{"formula": "β-Si3N4(0001) with 6.0 NH2 and 6.0 NH per nm²", "case": "etch step (*N)2(*NH)Si(OH) + H2O(g) + NH3(g) → (*N)(*NH)Si(OH)2 + *NH + NH3(g) (H2O breaking the Si-N back bond (to *N), with NH3 as the proton's relay), 1.50 nm² cell", "xc": "HSE06-D3(BJ)//r²SCAN+rVV10", "calculated gap of the thin slab with its surface states (before the step) [eV]": 4.39, "highest occupied level of the slab (before the step, relative to vacuum) [eV]": -5.08, "lowest unoccupied level of the slab (before the step, relative to vacuum) [eV]": -0.69, "calculated gap of the thin slab with its surface states (after the step, with any gaseous product gone) [eV]": 4.12, "highest occupied level of the slab (after the step, with any gaseous product gone, relative to vacuum) [eV]": -4.86, "lowest unoccupied level of the slab (after the step, with any gaseous product gone, relative to vacuum) [eV]": -0.74}
{"formula": "amorphous SiO2 with 4.1 OH per nm²", "case": "reaction O-H* + O-Pd(acac)* → (O)2Pd* + Hacac (later ligand exchange; following O-H* + Pd(acac)2 → O-Pd(acac)* + Hacac; the grafted Pd is bonded to one O and one OH of the surface), 1.45 nm² cell", "xc": "HSE06-D3(BJ)//r²SCAN+rVV10", "remark": "may be largely strain; one patch of a glass that a learned potential made", "calculated gap of the thin slab with its surface states (after the step, with any gaseous product gone) [eV]": 2.80, "highest occupied level of the slab (after the step, with any gaseous product gone, relative to vacuum) [eV]": -8.00, "lowest unoccupied level of the slab (after the step, with any gaseous product gone, relative to vacuum) [eV]": -5.20}
{"formula": "H/Ge(100)-(2×1) with H-Ge-Ge-H dimers", "case": "etch step (*Ge)GeI3 → *GeI + GeI2(g) (GeI2 leaving; once the site has reacted with 2 HI), in-plane cell area of 1.28 nm²", "xc": "r²SCAN+rVV10", "remark": "its k-points omit Γ, so the gap may be too wide; may include the relief of strain in an etched pit", "calculated gap of the thin slab with its surface states (after the step, with any gaseous product gone) [eV]": 1.47}
{"formula": "amorphous Si2N2O with 1.7 NH2, 3.4 OH and 3.4 NH per nm²", "case": "reaction NH2* + H2S → SH* + NH3 (surface group's replacement), simulation cell of area 1.18 nm²", "xc": "HSE06-D3(BJ)//r²SCAN+rVV10", "remark": "its edge-sharing tetrahedra may be unusually reactive; one patch of a glass that a learned potential made", "calculated gap of the thin slab with its surface states (after the step, with any gaseous product gone) [eV]": 5.26, "highest occupied level of the slab (after the step, with any gaseous product gone, relative to vacuum) [eV]": -6.53, "lowest unoccupied level of the slab (after the step, with any gaseous product gone, relative to vacuum) [eV]": -1.27}
{"formula": "F-covered Si0.5Ge0.5(100) surface (2×1, 1 F on each dimer atom)", "case": "etch step F2(g) → F (on a further Ge and a further Si) + F (on the site's neighbour Si), with the surface's Ge-Si parted (the first reaction of F2 near the Ge-Si back bond of (*Ge)(*Si)(*SiF)GeF), at a site with one Ge that starts bonded to F at 1.75, Si at 2.40, Si at 2.47 and Ge at 2.44 Å, 1.22 nm² cell", "xc": "HSE06-D3(BJ)//r²SCAN+rVV10", "remark": "its k-points omit Γ, so the gap may be too wide; one random arrangement of the alloy", "calculated gap of the thin slab with its surface states (before the step) [eV]": 1.82, "highest occupied level of the slab (before the step, relative to vacuum) [eV]": -7.39, "lowest unoccupied level of the slab (before the step, relative to vacuum) [eV]": -5.56, "calculated gap of the thin slab with its surface states (with the products adsorbed) [eV]": 1.62}
{"formula": "bare amorphous Al2O3", "case": "etch step *OH + *OH → *O + H2O(g) (H2O forming from OH and a neighbouring OH; once the site has reacted with 2 HCl), at a site with one O that starts bonded to H at 0.97, Al at 1.85, Al at 1.88 and Al at 2.40 Å, whose 0.97 Å bond breaks, 1.11 nm² cell", "xc": "r²SCAN+rVV10", "remark": "one patch of a glass that a learned potential made", "calculated gap of the thin slab with its surface states (at the transition state) [eV]": 4.50, "calculated gap of the thin slab with its surface states (after the step, with any gaseous product gone) [eV]": 4.41}
{"formula": "GaN(10-10) facet whose top Ga atoms each carry one OH and whose top N atoms each carry one H", "case": "etch step *NH + HI(g) → I (on 1 Ga) + *NH-H (HI splitting its H-I bond), in-plane cell area of 0.99 nm²", "xc": "HSE06-D3(BJ)//r²SCAN+rVV10", "calculated gap of the thin slab with its surface states (before the step) [eV]": 3.84, "highest occupied level of the slab (before the step, relative to vacuum) [eV]": -7.14, "lowest unoccupied level of the slab (before the step, relative to vacuum) [eV]": -3.30, "calculated gap of the thin slab with its surface states (after the step, with any gaseous product gone) [eV]": 3.49, "highest occupied level of the slab (after the step, with any gaseous product gone, relative to vacuum) [eV]": -7.20, "lowest unoccupied level of the slab (after the step, with any gaseous product gone, relative to vacuum) [eV]": -3.71}
{"formula": "Si(100)-2×1 fully terminated by H–Si–Si–H dimers", "case": "reaction Si-H* + Ti(OMe)4 → Si-Ti(OMe)3* + MeOH (ligand exchange on a hydrogen-ended surface), simulation cell of area 1.18 nm²", "xc": "HSE06-D3(BJ)//r²SCAN+rVV10", "remark": "its k-points omit Γ, so the gap may be too wide", "calculated gap of the thin slab with its surface states (before the step) [eV]": 2.12, "highest occupied level of the slab (before the step, relative to vacuum) [eV]": -5.50, "lowest unoccupied level of the slab (before the step, relative to vacuum) [eV]": -3.38, "calculated gap of the thin slab with its surface states (at the transition state) [eV]": 2.11, "calculated gap of the thin slab with its surface states (after the step, with any gaseous product gone) [eV]": 2.13, "highest occupied level of the slab (after the step, with any gaseous product gone, relative to vacuum) [eV]": -4.82}
{"formula": "bixbyite-structured Y2O3 (111) surface without adsorbates", "case": "etch step PF3(g) → F (on 3 Y) + PF2 (on 1 O and 1 Y) (PF3 breaking its P-F bond), in-plane cell area of 1.94 nm²", "xc": "HSE06-D3(BJ)//r²SCAN+rVV10", "calculated gap of the thin slab with its surface states (before the step) [eV]": 4.36, "highest occupied level of the slab (before the step, relative to vacuum) [eV]": -6.38, "lowest unoccupied level of the slab (before the step, relative to vacuum) [eV]": -2.01, "calculated gap of the thin slab with its surface states (with the products adsorbed) [eV]": 4.39}
{"formula": "bare (110)-oriented rutile GeO2 surface", "case": "etch step *GeBr3 + HBr(g) → *GeBr3-Br + H (on 1 O) (HBr splitting its H-Br bond; once the site has reacted with 3 HBr), in-plane cell area of 1.07 nm²", "xc": "HSE06-D3(BJ)//r²SCAN+rVV10", "remark": "sensitive to the slab's thickness", "calculated gap of the thin slab with its surface states (before the step) [eV]": 3.09, "highest occupied level of the slab (before the step, relative to vacuum) [eV]": -8.18, "lowest unoccupied level of the slab (before the step, relative to vacuum) [eV]": -5.10}
{"formula": "H-covered Si(001)-2×1", "case": "neutral In atom on Si's site, 2.36 nm² cell", "xc": "HSE06-D3(BJ)//r²SCAN+rVV10", "remark": "its k-points omit Γ, so the gap may be too wide", "calculated gap of the thin slab with its surface states (with In in the top atomic layer, without that site's H) [eV]": 1.70, "highest occupied level of the slab (with In in the top atomic layer, without that site's H, relative to vacuum) [eV]": -5.13, "lowest unoccupied level of the slab (with In in the top atomic layer, without that site's H, relative to vacuum) [eV]": -3.43}
{"formula": "H-covered AlN(000-1)", "case": "neutral Sc atom on Al's site, H on three top atoms in four, 1.00 nm² cell", "xc": "HSE06-D3(BJ)//r²SCAN+rVV10", "remark": "its k-points omit Γ, so the gap may be too wide", "calculated gap of the thin slab with its surface states (with Sc in the second atomic layer) [eV]": 3.86, "highest occupied level of the slab (with Sc in the second atomic layer, relative to vacuum) [eV]": -4.53, "lowest unoccupied level of the slab (with Sc in the second atomic layer, relative to vacuum) [eV]": -0.67, "calculated gap of the thin slab with its surface states (with Sc in the fourth atomic layer) [eV]": 3.73, "highest occupied level of the slab (with Sc in the fourth atomic layer, relative to vacuum) [eV]": -4.39, "lowest unoccupied level of the slab (with Sc in the fourth atomic layer, relative to vacuum) [eV]": -0.65}